In experiments on PbS (Fm-3m), the band gap is 0.4 eV (bulk). At the hybrid DFT (HSE06) level, lead monosulfide in I4/mmm, no. 139 shows a calculated band gap of 1.16 eV.
At the hybrid DFT (HSE06) level, CuAsO3 in Pmma, no. 51 shows a calculated band gap of 1.08 eV.